DFT results

DFT-PBEsol gives a (100)-oriented surface of Ta3Pd (space group No. 65) (10.3 Å film) a surface formation energy of 2.83 J m-2.
DFT-PBEsol gives a (001)-oriented surface of Mn4GeS8 (space group No. 216) (13.9 Å film) a surface formation energy of 0.30 J m-2.
PET-MAD-S 1.6+D3(BJ) (machine-learned potential) gives the (0001) surface of Li3As (space group P63/mmc) (7.8 Å film) a surface formation energy of 0.69 J m-2.
DFT (LDA) predicts that a (010)-oriented surface of Pt2B (space group No. 58) (13.9 Å film) (remark: doubtful: it includes the strain energy of another functional's geometry) has a surface formation energy of 2.45 J m-2.
DFT-PBEsol predicts that the (101) surface of Ti4RuPd (space group P4/mmm) (5.8 Å film) has a surface formation energy of 2.44 J m-2.
DFT-r2SCAN gives the (010) surface of Ga2PAs (space group P21/m) (9.8 Å film) a surface formation energy of 0.85 J m-2.
optPBE-vdW gives a (11-20)-oriented surface of ZrNiCuAl (space group No. 187) (10.3 Å film) (remark: doubtful: it includes the strain energy of another functional's geometry) a surface formation energy of 1.91 J m-2.
HISS+SOC gives a (110)-oriented surface of Ir2ZnAl (space group No. 225) (12.7 Å film) (remark: doubtful: it includes the strain energy of another functional's geometry) a surface formation energy of 2.54 J m-2.
r2SCAN+rVV10 gives the (100) surface of Fr2WOCl5 (space group I4mm) (14.3 Å film) a surface formation energy of 0.20 J m-2.
DFT-PBEsol gives a (001)-oriented surface of SrTeO4 (space group No. 15) (8.2 Å film) a surface formation energy of 0.88 J m-2.
SevenNet-l3i5 (machine-learned potential) gives the (100) surface of Y5SiSe5 (space group C2/m) (6.1 Å film) a surface formation energy of 0.98 J m-2.
PET-MAD-S 1.6 (machine-learned potential) gives a (11-20)-oriented surface of RaGaAs (space group No. 156) (10.9 Å film) a surface formation energy of 0.38 J m-2.